First-principles data

interstitial H in amorphous InGaZnO4 of low density (4.75 g/cm³), mean over sites; DD-PBE0 (remark: a learned potential made the glass; not checked against measurements; in r2SCAN it would probably ionise first at some sites); lowest elementary-step migration energy of metal-bound H to another metal, charge -1 0.73 eV